Relaxed structures from a DFT study of Sn on Ga's site at the Ga core of the Frank partial of vacancy type in GaAs (F-43m)

They can include metastable forms and reference structures, such as a clean host or a free molecule. Learned potentials proposed many of the starting structures, and made any amorphous part.

The defect in the dipole's cell (As308Ga307Sn, charge -1), relaxed in r2SCAN:
616
Lattice="21.3215 -21.2769 -1.8854 20.0624 21.2769 1.9412 0 0 16.0337" pbc="T T T"
As 23.976 -11.873 0.048
Ga 26.296 -11.035 0.028
As 26.298 -8.575 0.031
Ga 28.547 -7.604 0.007
As 33.077 -7.452 0.03
Ga 7.864 -6.639 0.043
As 28.534 -5.196 0.021
Ga 24.008 -4.539 0.039
As 7.911 -4.172 0.033
Ga 30.585 -3.863 0.031
As 35.297 -3.73 0.045
Ga 10.274 -3.617 -0.036
Ga 3.357 -2.959 0.029
As 24.058 -2.105 0.035
Ga 29.537 -1.699 0.048
Ga 26.337 -1.257 0.02
As 3.5 -0.474 0.041
As 37.73 -0.35 0.045
As 19.113 -18.339 0.088
Ga 21.5 -17.577 0.091
As 21.588 -15.114 0.07
Ga 23.948 -14.337 0.059
Ga 16.955 -14.095 0.074
As 17.006 -11.632 0.068
Ga 19.353 -10.946 0.062
Ga 12.431 -10.403 0.074
As 19.381 -8.497 0.06
As 12.444 -7.951 0.086
Ga 21.704 -7.754 0.05
Ga 14.812 -7.391 0.056
Ga 35.277 -6.257 0.051
As 21.708 -5.31 0.05
As 14.842 -4.961 0.057
Ga 17.185 -4.328 0.063
Ga 37.65 -2.848 0.053
As 17.223 -1.91 0.085
Ga 19.533 -1.174 0.062
Ga 12.686 -0.598 0.087
Ga 14.945 2.118 0.211
As 12.591 1.735 0.858
Ga 9.477 7.571 1.794
As 7.366 6.181 1.936
As 14.088 7.655 1.923
As 9.538 10.029 1.875
As 16.307 11.027 1.949
Ga 11.687 11.337 1.912
Ga 27.468 -14.291 2.033
As 27.481 -11.787 2.037
Ga 29.693 -10.62 2.014
As 29.767 -8.16 2.029
Ga 25.157 -7.757 2.038
Ga 31.899 -6.789 2.04
As 25.157 -5.304 2.042
Ga 27.426 -4.381 2.026
As 31.919 -4.283 2.029
As 4.503 -3.842 2.032
Ga 6.889 -3.172 2.041
Ga 34.069 -2.941 2.043
As 27.716 -1.945 2.031
Ga 22.95 -1.252 2.037
As 7.162 -0.667 2.031
As 34.102 -0.299 2.033
Ga 4.814 0.312 2.023
Ga 38.964 0.458 2.049
Ga 31.939 1.017 1.98
As 22.967 1.177 2.038
Ga 25.271 1.955 1.98
As 4.973 2.814 2.006
As 32.173 3.492 2.007
Ga 7.382 3.605 2.011
Ga 34.561 4.042 2.018
As 25.289 4.358 2.018
As 18.53 4.524 2.044
Ga 27.626 4.935 1.972
Ga 20.816 5.305 2.024
As 34.659 6.527 2.009
As 27.724 7.364 2.001
As 20.841 7.743 1.994
Ga 30.106 7.865 2.001
Ga 23.154 8.479 1.995
Ga 16.329 8.585 1.965
As 30.125 10.318 1.997
As 23.186 10.921 1.982
Ga 25.525 11.601 1.988
Ga 18.61 11.867 1.965
As 25.562 14.047 1.978
As 18.639 14.323 1.955
Ga 20.978 15.103 1.966
As 21.05 17.562 1.958
As 22.684 -18.407 2.098
Ga 17.949 -17.485 2.092
As 25.125 -15.149 2.065
As 18.069 -15.007 2.078
Ga 20.432 -14.274 2.076
As 20.485 -11.811 2.066
As 13.55 -11.331 2.069
Ga 22.824 -11.042 2.054
Ga 15.904 -10.714 2.071
As 22.846 -8.584 2.052
As 15.922 -8.265 2.072
As 8.957 -7.573 2.052
Ga 18.269 -7.622 2.064
Ga 11.306 -6.967 2.06
As 18.288 -5.187 2.068
As 11.321 -4.487 2.064
Ga 20.603 -4.458 2.056
Ga 13.728 -4.115 2.063
As 20.653 -2.02 2.056
As 13.691 -1.722 2.069
Ga 16.064 -1.074 2.077
As 16.246 1.317 2.09
Ga 18.512 2.094 2.059
Ga 13.983 5.26 2.128
As 11.562 4.752 2.523
As 12.737 1.495 3.378
As 10.85 6.885 3.672
Ga 12.895 8.281 3.908
As 12.894 10.714 3.923
As 15.152 14.253 3.943
As 17.511 17.601 3.947
As 19.976 20.876 3.946
Ga 26.284 -11.037 4.043
As 26.287 -8.576 4.045
As 12.446 -7.939 4.042
Ga 28.521 -7.58 4.026
As 33.083 -7.467 4.043
As 28.523 -5.183 4.035
Ga 23.999 -4.55 4.047
Ga 30.596 -3.885 4.035
As 35.297 -3.731 4.047
Ga 3.355 -2.962 4.028
Ga 29.501 -1.747 4.016
Ga 26.313 -1.332 4.044
As 3.501 -0.479 3.999
Ga 1.167 0.397 3.994
As 30.698 0.384 4.021
Ga 35.38 0.524 4.035
As 26.269 1.077 4.028
Ga 21.849 2.02 4.049
Ga 15.028 2.115 4.024
As 8.555 2.61 4.041
As 35.628 3.056 4.029
Ga 3.755 3.649 3.991
As 28.752 4.204 4.024
As 21.905 4.453 4.037
Ga 31.166 4.493 4.031
Ga 24.21 5.191 4.04
Ga 17.422 5.347 4.047
As 31.219 6.948 4.015
Ga 33.586 7.489 4.017
As 24.268 7.619 4.001
As 17.433 7.781 3.989
Ga 26.606 8.271 3.988
Ga 19.727 8.586 3.999
As 26.642 10.704 3.987
As 19.746 11.034 3.976
Ga 29.015 11.248 3.997
Ga 15.13 11.774 3.952
Ga 22.071 11.794 3.984
As 22.119 14.25 3.973
Ga 24.472 14.965 3.983
Ga 17.468 15.131 3.956
Ga 19.877 18.399 3.956
As 19.115 -18.34 4.1
Ga 21.502 -17.581 4.103
As 21.587 -15.118 4.083
Ga 23.946 -14.342 4.073
Ga 16.952 -14.103 4.081
As 23.968 -11.876 4.061
As 17.004 -11.64 4.073
Ga 19.351 -10.95 4.07
Ga 12.437 -10.391 4.058
As 19.378 -8.502 4.067
Ga 21.702 -7.762 4.058
Ga 14.811 -7.371 4.082
Ga 7.861 -6.643 4.059
Ga 35.279 -6.261 4.057
As 21.701 -5.32 4.059
As 14.832 -4.936 4.09
Ga 17.182 -4.325 4.073
As 7.9 -4.176 4.063
Ga 37.65 -2.847 4.062
As 24.021 -2.118 4.051
As 17.223 -1.906 4.063
Ga 19.532 -1.168 4.052
Ga 12.693 -0.789 4.128
As 37.725 -0.349 4.052
Ga 8.24 0.108 4.146
As 19.551 1.263 4.09
As 15.162 4.508 4.09
Ga 10.267 -3.649 4.169
Ga 11.032 3.1 4.242
As 10.341 -1.233 4.809
Sn 28.636 1.758 4.831
Ga 9.562 7.334 5.792
As 9.603 9.883 5.836
As 7.352 6.146 5.901
As 13.992 7.531 5.943
Ga 11.689 11.314 5.925
Ga 27.501 -14.312 6.047
As 27.494 -11.803 6.035
Ga 29.723 -10.664 5.959
As 29.779 -8.187 6.005
Ga 25.155 -7.751 6.05
Ga 31.9 -6.789 6.04
Ga 27.428 -4.376 6.042
As 31.919 -4.278 6.045
As 4.47 -3.855 6.04
As 27.735 -1.938 6.042
Ga 4.668 0.334 6.026
As 4.954 2.818 5.995
As 32.168 3.421 6.033
Ga 7.378 3.599 6.015
Ga 34.547 4.03 6.033
As 25.332 4.336 6.028
Ga 27.653 5.065 6.043
Ga 20.799 5.293 6.044
As 34.655 6.517 6.025
As 27.712 7.459 6.017
As 20.852 7.734 5.999
Ga 30.11 7.886 6.016
Ga 16.243 8.52 5.984
Ga 23.163 8.479 6.005
As 30.132 10.336 6.006
As 23.187 10.919 5.99
As 16.282 10.983 5.964
Ga 25.53 11.582 5.996
Ga 18.588 11.845 5.976
As 25.563 14.034 5.989
As 18.629 14.308 5.964
Ga 20.969 15.096 5.973
As 21.046 17.558 5.962
As 22.696 -18.405 6.112
Ga 17.946 -17.484 6.101
As 25.142 -15.15 6.075
As 18.066 -15.005 6.089
Ga 20.428 -14.273 6.084
As 20.483 -11.81 6.075
As 13.538 -11.314 6.076
Ga 22.82 -11.04 6.065
Ga 15.9 -10.728 6.077
As 22.845 -8.581 6.062
As 15.922 -8.286 6.074
As 8.972 -7.578 6.062
Ga 18.266 -7.628 6.073
Ga 11.356 -7.093 6.074
As 25.158 -5.298 6.05
As 18.283 -5.194 6.075
As 11.406 -4.668 6.08
Ga 20.596 -4.465 6.064
Ga 13.739 -4.011 6.097
Ga 6.835 -3.17 6.058
Ga 34.087 -2.961 6.055
As 20.621 -2.03 6.067
As 13.841 -1.568 6.137
Ga 22.92 -1.265 6.058
Ga 16.187 -1.032 6.085
As 6.919 -0.647 6.079
As 34.168 -0.334 6.058
Ga 38.972 0.456 6.058
Ga 32.002 0.891 6.067
As 22.919 1.165 6.058
As 16.046 1.37 6.13
Ga 25.196 1.912 6.062
Ga 18.376 2.11 6.079
As 18.501 4.536 6.071
Ga 13.887 5.082 6.075
As 12.105 3.436 6.379
As 10.368 -1.189 7.338
Ga 28.621 1.805 7.506
As 10.707 6.872 7.849
Ga 12.823 8.213 7.938
As 12.877 10.672 7.936
Ga 26.296 -11.035 8.044
As 26.298 -8.575 8.047
Ga 28.547 -7.605 8.023
As 28.538 -5.197 8.036
As 7.911 -4.171 8.049
Ga 30.592 -3.866 8.047
Ga 10.275 -3.616 7.981
Ga 3.357 -2.958 8.045
Ga 26.327 -1.282 8.04
Ga 8.312 0.212 7.967
Ga 1.168 0.398 8.034
As 26.366 1.116 8.047
As 8.59 2.819 8.036
As 35.628 3.052 8.039
Ga 3.775 3.649 8.002
As 28.747 4.142 8.025
As 21.915 4.451 8.042
Ga 31.146 4.488 8.026
Ga 24.219 5.189 8.023
As 31.214 6.944 8.019
Ga 33.577 7.499 8.024
As 24.266 7.618 8.014
As 17.442 7.78 7.984
Ga 26.604 8.274 8.038
Ga 19.734 8.584 7.993
As 26.638 10.704 8.012
As 19.747 11.031 7.981
Ga 29.01 11.246 8.011
Ga 15.108 11.765 7.958
Ga 22.07 11.79 7.99
As 22.111 14.244 7.98
As 15.147 14.251 7.953
Ga 24.459 14.955 7.986
Ga 17.465 15.132 7.964
As 17.514 17.604 7.955
Ga 19.883 18.404 7.965
As 20.001 20.88 7.955
As 19.113 -18.339 8.106
Ga 21.5 -17.577 8.108
As 21.589 -15.114 8.087
Ga 23.948 -14.337 8.076
Ga 16.953 -14.097 8.092
As 23.976 -11.873 8.065
As 17.005 -11.633 8.085
Ga 19.352 -10.947 8.079
Ga 12.43 -10.403 8.093
As 19.379 -8.499 8.077
As 12.444 -7.951 8.103
Ga 21.702 -7.756 8.067
As 33.076 -7.453 8.052
Ga 14.812 -7.391 8.073
Ga 7.864 -6.638 8.059
Ga 35.276 -6.258 8.07
As 21.705 -5.312 8.068
As 14.841 -4.961 8.075
Ga 24.005 -4.541 8.055
Ga 17.185 -4.328 8.082
As 35.297 -3.731 8.069
Ga 37.651 -2.848 8.073
As 24.043 -2.107 8.056
As 17.222 -1.909 8.105
Ga 29.52 -1.715 8.059
Ga 19.532 -1.175 8.088
Ga 12.686 -0.596 8.105
As 3.5 -0.474 8.058
As 37.732 -0.351 8.067
As 30.586 0.471 8.051
Ga 35.388 0.52 8.07
As 19.552 1.257 8.055
Ga 21.846 2.018 8.064
Ga 10.705 4.371 8.142
As 15.103 4.522 8.117
Ga 17.377 5.35 8.08
Ga 14.942 2.119 8.229
As 12.588 1.737 8.876
Ga 9.478 7.568 9.812
As 14.087 7.655 9.941
As 9.539 10.027 9.893
Ga 11.687 11.336 9.932
Ga 27.468 -14.291 10.05
Ga 29.693 -10.62 10.031
As 29.767 -8.159 10.046
Ga 27.426 -4.381 10.038
As 4.503 -3.841 10.048
As 27.721 -1.948 10.038
As 7.163 -0.667 10.047
Ga 4.814 0.312 10.04
As 4.973 2.814 10.022
As 32.17 3.482 10.043
Ga 7.383 3.605 10.027
Ga 34.555 4.04 10.041
As 25.299 4.352 10.042
Ga 20.816 5.305 10.045
As 7.366 6.18 9.953
As 34.657 6.524 10.029
As 27.724 7.362 10.025
As 20.84 7.743 10.011
Ga 30.104 7.866 10.027
Ga 23.154 8.479 10.015
Ga 16.329 8.584 9.981
As 30.125 10.319 10.015
As 23.186 10.921 9.999
As 16.306 11.027 9.966
Ga 25.524 11.603 10.006
Ga 18.609 11.867 9.981
As 25.562 14.049 9.994
As 18.639 14.323 9.971
Ga 20.978 15.103 9.982
As 21.05 17.563 9.974
As 22.685 -18.407 10.115
Ga 17.947 -17.486 10.109
As 25.125 -15.149 10.082
As 18.069 -15.007 10.096
Ga 20.431 -14.274 10.093
As 20.485 -11.81 10.083
As 27.481 -11.787 10.054
As 13.548 -11.334 10.086
Ga 22.824 -11.042 10.071
Ga 15.902 -10.714 10.089
As 22.847 -8.583 10.068
As 15.922 -8.266 10.089
Ga 25.158 -7.757 10.054
As 8.957 -7.571 10.069
Ga 18.269 -7.622 10.082
Ga 11.306 -6.965 10.077
Ga 31.897 -6.785 10.062
As 25.158 -5.304 10.055
As 18.29 -5.186 10.086
As 11.32 -4.486 10.081
Ga 20.605 -4.457 10.075
As 31.913 -4.278 10.052
Ga 13.728 -4.115 10.08
Ga 6.889 -3.171 10.058
Ga 34.066 -2.937 10.066
As 20.659 -2.019 10.08
As 13.689 -1.721 10.087
Ga 22.958 -1.25 10.069
Ga 16.062 -1.074 10.096
As 34.091 -0.299 10.06
Ga 38.966 0.457 10.068
Ga 31.91 1.002 10.066
As 22.975 1.178 10.065
As 16.243 1.318 10.107
Ga 25.286 1.944 10.068
Ga 18.508 2.095 10.08
As 18.53 4.525 10.061
Ga 27.639 4.932 10.056
Ga 13.982 5.259 10.145
As 11.562 4.749 10.54
As 12.735 1.495 11.396
As 10.85 6.883 11.69
Ga 12.895 8.28 11.926
As 12.894 10.713 11.942
Ga 28.523 -7.574 12.043
Ga 3.355 -2.962 12.045
Ga 29.536 -1.697 12.042
As 3.502 -0.479 12.016
Ga 1.169 0.396 12.011
Ga 15.025 2.115 12.042
As 35.627 3.054 12.048
Ga 3.755 3.649 12.008
As 31.212 6.94 12.034
Ga 33.577 7.485 12.035
As 24.268 7.619 12.018
As 17.432 7.781 12.006
Ga 26.606 8.275 12.008
Ga 19.726 8.587 12.016
As 26.641 10.707 12.003
As 19.746 11.035 11.993
Ga 29.014 11.25 12.014
Ga 15.131 11.773 11.97
Ga 22.071 11.795 12
As 15.153 14.252 11.961
As 22.119 14.25 11.99
Ga 24.471 14.966 11.999
Ga 17.469 15.131 11.973
As 17.512 17.6 11.965
Ga 19.878 18.399 11.973
As 19.978 20.876 11.964
As 19.115 -18.34 12.116
Ga 21.502 -17.581 12.12
As 21.588 -15.117 12.099
Ga 23.946 -14.341 12.089
Ga 16.951 -14.102 12.097
As 23.969 -11.875 12.078
As 17.005 -11.638 12.09
Ga 26.285 -11.035 12.059
Ga 19.353 -10.947 12.087
Ga 12.436 -10.39 12.074
As 26.289 -8.574 12.061
As 19.382 -8.498 12.084
As 12.447 -7.938 12.059
Ga 21.706 -7.756 12.075
As 33.083 -7.466 12.062
Ga 14.811 -7.37 12.098
Ga 7.86 -6.643 12.075
Ga 35.28 -6.26 12.074
As 21.712 -5.312 12.076
As 28.517 -5.176 12.052
As 14.833 -4.935 12.107
Ga 24.012 -4.54 12.064
Ga 17.183 -4.325 12.091
As 7.9 -4.176 12.08
Ga 30.579 -3.865 12.052
As 35.296 -3.732 12.066
Ga 37.649 -2.847 12.079
As 24.069 -2.106 12.069
As 17.224 -1.906 12.08
Ga 26.351 -1.262 12.063
Ga 19.533 -1.166 12.072
Ga 12.691 -0.789 12.146
As 37.725 -0.349 12.069
As 30.563 0.495 12.059
Ga 35.377 0.521 12.055
As 26.402 1.129 12.064
As 19.55 1.264 12.108
Ga 21.849 2.019 12.07
As 8.555 2.61 12.059
As 28.741 4.104 12.061
As 15.161 4.508 12.107
As 21.907 4.453 12.054
Ga 31.128 4.484 12.056
Ga 24.214 5.19 12.06
Ga 17.421 5.348 12.064
Ga 10.266 -3.649 12.187
Ga 8.239 0.108 12.164
Ga 11.031 3.099 12.262
As 10.34 -1.233 12.828
Ga 28.625 1.806 12.809
Ga 9.56 7.336 13.808
As 7.351 6.146 13.918
As 9.603 9.885 13.853
Ga 11.689 11.315 13.943
Ga 29.722 -10.661 13.975
As 29.779 -8.183 14.022
Ga 4.667 0.334 14.044
As 4.954 2.817 14.012
As 32.165 3.418 14.043
Ga 7.378 3.599 14.033
Ga 34.536 4.031 14.049
As 25.339 4.334 14.042
Ga 27.668 5.053 14.035
As 34.655 6.517 14.04
As 13.992 7.53 13.96
As 27.71 7.452 14.028
As 20.852 7.735 14.015
Ga 30.104 7.889 14.029
Ga 16.243 8.519 14.001
Ga 23.162 8.48 14.019
As 30.131 10.338 14.022
As 23.187 10.92 14.006
As 16.283 10.983 13.981
Ga 25.529 11.585 14.012
Ga 18.589 11.845 13.993
As 25.562 14.035 14.006
As 18.629 14.308 13.981
Ga 20.97 15.096 13.989
As 21.046 17.558 13.979
As 22.696 -18.405 14.128
Ga 17.946 -17.484 14.115
As 25.141 -15.15 14.092
As 18.067 -15.005 14.104
Ga 20.428 -14.272 14.1
Ga 27.501 -14.311 14.064
As 20.484 -11.809 14.092
As 27.494 -11.802 14.052
As 13.539 -11.313 14.091
Ga 22.821 -11.039 14.082
Ga 15.901 -10.727 14.093
As 22.846 -8.581 14.079
As 15.924 -8.284 14.09
Ga 25.156 -7.752 14.067
As 8.971 -7.578 14.079
Ga 18.268 -7.627 14.089
Ga 11.355 -7.093 14.091
Ga 31.897 -6.78 14.055
As 25.16 -5.3 14.069
As 18.287 -5.193 14.091
As 11.406 -4.668 14.097
Ga 20.601 -4.462 14.08
Ga 27.426 -4.371 14.062
As 31.909 -4.267 14.058
Ga 13.739 -4.012 14.114
As 4.47 -3.855 14.057
Ga 6.835 -3.171 14.076
Ga 34.082 -2.95 14.068
As 20.634 -2.027 14.08
As 27.745 -1.942 14.066
Ga 22.939 -1.259 14.067
Ga 16.185 -1.032 14.101
As 6.918 -0.647 14.097
As 34.148 -0.33 14.065
Ga 38.974 0.455 14.073
Ga 31.96 0.881 14.054
As 22.939 1.169 14.066
As 16.044 1.37 14.146
Ga 25.225 1.903 14.051
Ga 18.374 2.111 14.094
As 18.5 4.537 14.087
Ga 13.886 5.081 14.094
Ga 20.798 5.294 14.058
As 13.84 -1.569 14.153
As 12.104 3.436 14.4
Ga 28.628 1.807 15.286
As 10.367 -1.19 15.357
As 10.706 6.876 15.865
Ga 8.311 0.211 15.985
As 30.563 0.496 16.048
As 26.404 1.133 16.038
Ga 3.775 3.65 16.019
As 28.742 4.109 16.015
Ga 31.13 4.49 16.023
Ga 24.216 5.191 16.022
As 31.212 6.945 16.029
Ga 33.575 7.5 16.037
As 24.266 7.62 16.028
As 17.443 7.781 16.001
Ga 12.823 8.213 15.955
Ga 26.604 8.274 16.043
Ga 19.735 8.584 16.01
As 12.879 10.672 15.952
As 26.638 10.704 16.027
As 19.747 11.031 15.999
Ga 29.009 11.247 16.027
Ga 15.109 11.765 15.975
Ga 22.071 11.79 16.007
As 22.111 14.244 15.997
As 15.148 14.251 15.969
Ga 24.46 14.955 16.004
Ga 17.466 15.132 15.981
As 17.515 17.603 15.971
Ga 19.884 18.403 15.982
As 20.003 20.88 15.972
Ga 1.167 0.398 16.05
Ga 35.386 0.519 16.07
As 19.554 1.257 16.066
Ga 21.848 2.017 16.064
As 8.589 2.819 16.053
As 35.629 3.052 16.05
As 15.104 4.522 16.135
As 21.914 4.451 16.055
Ga 17.377 5.35 16.097
Ga 10.702 4.377 16.158
